V_O near the interface of amorphous Al₂O₃ deposited on monolayer MoS₂, 2.6 Å into the amorphous Al2O3 from interface 2, total charge +1, reaction: H in the O vacancy → the vacancy + H on a nearby anion | HISS + transition-state theory with a kT/h prefactor (remark: one path at one site in one model; not checked against measurements) | lg(kf/s⁻¹), ZPE-corrected, at 125 °C -14.8 | lg(kf/s⁻¹), ZPE-corrected, at 400 °C -3.2 | log10(k_reverse [s⁻¹]) at 125 °C, incl. ZPE 5.3 | log10(k_reverse [s⁻¹]) at 400 °C, incl. ZPE 8.6
SnF4(001), ligand transfer F* + TiCl4 → Cl* + TiFCl3, which hands Cl to a top Sn atom (originally bonded to 6 F; already with 2 Cl in place of as many F), 1.65 nm² cell | RPBE//r²SCAN+rVV10 (remark: not checked against measurements; a state may be metastable) | energy change of reaction at infinite separation of reactants and products, using the lowest-energy form of the surface found -0.07 eV
diffusion of the pair of substitutional S and a vacancy on Sc sites along the Σ5 (310)[001] symmetric tilt grain boundary in L12 Al3Sc | DFT-PBEsol (remark: not checked against measurements; a lower path may exist) | barrier height for diffusive migration along [001] 2.30 eV
WOF₄(ads) → WF₄(ads) + O(ads) on Si-terminated tetragonal WSi₂(112), CH₃-precovered at 4.8 nm⁻², surface cell area 1.24 nm² | optB88-vdW//rev-vdW-DF2 (remark: the same calculation in rev-vdW-DF2 missed its lab check on clean surfaces' barriers; the surface itself rearranges; the layer rearranges into a higher form than its reference, and a lower one may exist; a lower path may have been missed; DFT didn't follow the whole path) | Ea from the adsorbed reactant 1.34 eV | Ea,app (from the gas-phase reactant) 0.84 eV
aluminum arsenide (F4̄3m, No. 216), under uniaxial strain perpendicular to (100), in-plane lattice parameters fixed | DFT-r2SCAN | initial uniaxial-strain modulus 117 GPa
interstitial F in the subsurface of Co/Si-terminated CoSi(100), 1.3 F atoms/nm², lowest-energy site 2.15–4.3 Å below the surface | rev-vdW-DF2 | F height above the topmost atoms of the clean surface -2.69 Å | distance from the fluorine atom to its nearest silicon neighbor 1.76 Å | distance from the fluorine atom to its nearest cobalt neighbor 1.93 Å | Bader charge on F -0.90 e
bare GaAs(110), etch step (*As)2(*AsBr)GaBr → the surface without it + GaBr(g) (GaBr leaving; once the site has reacted with 1 Br2), 1.35 nm² cell | HSE06-D3(BJ)//r²SCAN+rVV10 (remark: its k-points omit Γ, so the gap may be too wide) | theoretical initial thin-slab band gap including surface states 2.05 eV | E_HOMO − E_vac of the slab before reaction -6.09 eV | energy of the lowest unoccupied state of the initial slab, referenced to vacuum -4.04 eV | theoretical band gap Eg of the thin slab after reaction (surface states included, any gas-phase product removed) 1.80 eV | position of the slab's highest occupied electronic level after the step and loss of any gaseous product (vacuum level set to zero) -5.79 eV | lowest unoccupied energy level of the slab relative to vacuum after the reaction step and removal of any gaseous product -3.98 eV
Si₀.₅Ge₀.₅(100) with OH on the Si atom and H on the Ge atom of every dimer, alternating sides along the row, band of the Si-O stretch of O bonded to Mo and Si (mixed with the Mo-O stretch of O bonded to Mo and Si; bend of GeH bonded to three Si; one mode per cell) at the reacting site after the step O-H* + MoO2Cl2 → O-MoO2Cl* + HCl, cell area 1.2 nm² | r²SCAN+rVV10 (remark: one random arrangement of the alloy; the product may have lower forms) | harm. freq. 517 cm⁻¹
migration of Ar atoms through the bulk rhodium lattice | DFT-r2SCAN (remark: this method missed its lab check) | activation enthalpy of diffusion, including any defect formation enthalpy 2.72 eV
diffusion of the Si vacancy along the coincidence interface of Si-terminated CoSi2(111) with bcc Ta(110), matched at 5:8 surface cells, rotated by 24.7°, Ta strained by 0.5% and -1.5% | DFT-r2SCAN (remark: this method missed its lab check; an idealized interface) | migration barrier in the easiest direction minus the bulk's, plus the segregation energy -1.10 eV
monoclinic HfO2 (P21/c), Zr on Hf's site next to a vacancy of O, charge +1, spin 1/2, on the O site with 3 Hf at a mean 2.08 Å, about C1 symmetry, nucleus: Hf with 7 O at 2.05 to 2.25 Å, 3.4 Å from the atom with the most spin | r²SCAN on HSE06 geometries (remark: the isotropic part lacks core polarization) | Hf-177 isotropic HFCC 14.0 MHz | dipolar ¹⁷⁷Hf hyperfine coupling constant T (A∥ = a_iso + 2T) 0.38 MHz
ScAl (Pm3̄m, No. 221), He trapped at a vacancy of Al, He with 8 Sc and 6 Al neighbors | RPBE on rescaled r²SCAN geometries (remark: not checked against measurements) | binding energy of interstitial helium to the vacancy excluding ZPE (positive for attraction) 1.51 eV | trapping energy of interstitial helium at the vacancy (positive if trapping is favourable, including r2SCAN zero-point energy) 1.57 eV
hexagonal boron nitride, aluminum–nitrogen defect pair (AlB–NB), at the measured lattice, charge -1, spin 1/2, about C1 symmetry, nucleus: Al with 3 N at 1.80 Å, part of the defect, 2.41 Å from the atom with the most spin | DFT-HSE06 (remark: this charge is never the stable one; a lower, rearranged state exists) | quadrupole coupling constant CQ(²⁷Al) 6.75 MHz | ηQ 0.34 | net spin within the atom's Voronoi cell 0.250 electrons | PAW-sphere s spin population of the atom 0.045 electrons | p-orbital spin population in the atom's PAW sphere 0.070 electrons | d-orbital spin population in the atom's PAW sphere 0.014 electrons
an NbOI2-type monolayer of TiOF2, in a form with the cell's two metals shifted opposite ways, on its own relaxed lattice | r²SCAN+rVV10 (remark: not checked against measurements; the polar form is unstable) | ΔE relative to the polar phase -46.69 meV per 8-atom cell
bare Pt(111) slab, adsorbed product of the step GeH4 → GeH3* + H*, areal coverage of 0.94 per square nanometer | r²SCAN on r²SCAN+rVV10 geometries (remark: the program warned about the relaxation's electronic state; the product may have lower forms) | work function (WF) of the surface with the adsorbed species 5.56 eV
COOH on EtCp-precovered Ir(111) (1.2 EtCp/nm²), surface cell area 1.61 nm² | r²SCAN+rVV10//rev-vdW-DF2 (remark: the same calculation in rev-vdW-DF2 missed its lab check on clean surfaces) | formation energy E_f with respect to gaseous H₂O, CH₄ and H₂ 0.94 eV
F-covered Ta(110) (0.8 F atoms per nm² on the terrace), etch step *TaF3 + *F → TaF4(g) (the Ta is an adatom, and takes F from the terrace), 1.23 nm² surface cell | RPBE//r²SCAN+rVV10 (remark: not checked against measurements; a higher saddle may lie on the way) | energy barrier of the back reaction from the adsorbed products 0.80 eV
gallium zinc oxide (amorphous, 1 Ga per 1 Zn), Ga atom (bonded to 4 O; 3.10 Å from the defect) at interstitial H (charge +1; as a hydroxyl; nearest metals Zn at 2.4 Å, Zn at 2.5 Å, Zn at 2.5 Å, Ga at 3.0 Å and Zn at 3.0 Å) | LAK on r²SCAN geometries (remark: such values missed their lab check; a learned potential made the glass) | nuclear quadrupole coupling constant C_Q of ⁷¹Ga 12.9 MHz
carbon (Fd3̄m, No. 227), Sn on C's site at the Lomer edge dislocation, Burgers vector 1/2⟨110⟩, line along ⟨110⟩, glide plane (001), core structure: 5/7 ring, one defect per 10.1 Å of line | DFT-r2SCAN (remark: this method missed its lab check in Si; the crystal between the cell's cores is strongly sheared) | defect–dislocation binding energy at EF = EV + 0.05 eV, positive for attraction 8.83 eV | defect–dislocation binding energy at EF = EV + 3.5 eV, positive for attraction 8.83 eV
wurtzite zinc oxide (P6₃mc, No. 186), silver–sodium defect pair (AgZn–NaZn), charge 0, spin 1, about Cs symmetry, nucleus: Na with 4 O at 2.17 to 2.24 Å, part of the defect, 3.2 Å from the atom with the most spin | PBEsol on HSE06 geometries (remark: the isotropic part lacks core polarization) | ²³Na Fermi contact term -1.33 MHz | ²³Na dipolar hyperfine coupling T (A∥ = a_iso + 2T) 0.45 MHz
beta-Ga2O3 (C2/m), Ca on Ga's site next to Sn on Ga's site, charge 0, on the Ga site with 6 O at 1.94 to 2.07 Å, atom: Ca with 6 O at 2.14 to 2.35 Å, part of the defect | DFT-r2SCAN | ground-state q_Bader(Ca) 1.55 e
F/Mo(100) at a coverage of 10.1 atoms/nm², recoil ejection of Mo from the surface, θ = 0° kick along the outward normal to Mo, anchored by 9 Mo-Mo and 2 Mo-F bonds, 1.43 Å below the highest atom, 0.79 nm² cell, 0 K | r²SCAN molecular dynamics (remark: not checked against measurements) | estimated kinetic energy remaining in the outward motion of Mo once free of the surface, given a recoil of 9.609 eV 0.38 eV | estimated kinetic energy remaining in the outward motion of Mo once free of the surface, given a recoil of 11.59 eV 2.62 eV
Si-Si scission by OH⁻(aq) (Si model cluster: Si(SiH₃)(OH)₂-SiH₃), 1 M etchant, 4 more waters treated explicitly, associative channel | r²SCAN-D4/SMD//B3LYP-D4 (remark: this method missed its lab check) | Gibbs free energy of association of the separated reactants into the reactant complex at 25 °C -27.4 kJ mol⁻¹ | relative Gibbs energy of TS1 (Si-O formation, 25 °C, separated reactants taken as zero) 31.8 kJ mol⁻¹ | ΔG for forming the first intermediate, an adduct, from the separate reactants at 25 °C 12.9 kJ mol⁻¹ | Gibbs free energy of the second intermediate (bond cleaved, new group on the central atom) relative to the separated reactants at 25 °C -17.4 kJ mol⁻¹ | free energy of the H-transfer transition state TS3 relative to the isolated reactants at 25 °C -21.9 kJ mol⁻¹ | Gibbs free energy change from the separated reactants to the product complex at 25 °C -124.3 kJ mol⁻¹
wurtzite aluminum nitride (P6₃mc, No. 186), beryllium–hafnium defect pair (BeAl–HfAl), charge 0, atom: N with 1 Be at 1.84 Å, 2 Al at 1.87 Å and 1 Hf at 2.00 Å, 1.8 Å from the defect | r²SCAN ΔSCF (remark: such values missed their lab check) | N 1s core-level binding energy shift from the defect-free crystal -0.36 eV | initial-state contribution to the N 1s core-level shift relative to the perfect crystal -0.14 eV | final-state relaxation contribution to the N 1s BE shift from the perfect-lattice value -0.22 eV